| Formula | Symmetry | System | Functional | Remark | Result |
|---|---|---|---|---|---|
| Mg4Sb2N | I4/mmm, tetragonal | keeping the Mg4Bi2N lattice | r2SCAN | - | K0 54 GPa |
| Cu3Pt6WMo2 | Cmmm, orthorhombic | ε_biax = -2% in the (001) plane | r2SCAN | - | mean density of states in a window of roughly ±0.4 eV centred on EF 0.527 states/eV per atom; elastic strain energy 13.22 meV atom⁻¹; average in-plane stress (σxx + σyy)/2 (tensile > 0) -7.804 GPa |
| C14 Laves phase Re2U | - | - | PBEsol | - | mean density of states in a window of roughly ±0.4 eV centred on EF 1.737 states/eV per atom |
| SnPdTi6 | P3, trigonal | - | PET-OMAD-S (machine-learned potential) | - | formation energy per atom -0.35 eV atom⁻¹ |
| C2N2O6S2 | C2/c, monoclinic | - | rVV10 | - | atomic volume 12.9 Å³ per atom |
| Cu2Mn | Pnma, orthorhombic | keeping the MnPt2 lattice | PBEsol+DMFT | - | maximum long-time d-shell magnetic moment in the paramagnetic phase 3.753 μ_B; largest instantaneous d-electron local moment 3.850 μ_B |
| GaIrFe6 | R-3m, rhombohedral | - | PBEsol | - | shear sound speed (polycrystalline) 2.683 km s⁻¹; θD^el 393.2 K |
| Al4PdAg3Mg2 | P1, triclinic | uniaxial strain ∥ [100]: +1.6% | PET-MAD-S 1.6 (machine-learned potential) | - | atomic volume 17.2 Å³ per atom |
| In2ScSiS2 | C2/c, monoclinic | - | BEEF-vdW | - | mean density of states in a window of roughly ±0.4 eV centred on EF 0.219 states/eV per atom |
| YCaNa3Te4 | P-43m, cubic | - | PET-OMat-S (machine-learned potential) | - | formation energy per atom -1.03 eV atom⁻¹ |
| Zn2SbMn3O8 | R-3m | - | rev-vdW-DF2 | not the ground state | mean density of states in a window of roughly ±0.4 eV centred on EF 0.269 states/eV per atom; spin polarisation of the electronic states near the Fermi level 80.10 %; maximum local spin moment 4.138 μ_B |
| Mg8SSe7 | P3m1 | - | SevenNet-0 (machine-learned potential) | - | G_VRH 17.89 GPa; E_Hill 47.59 GPa; C11 73.22 GPa; C12 37.65 GPa; C13 31.16 GPa; C33 74.43 GPa |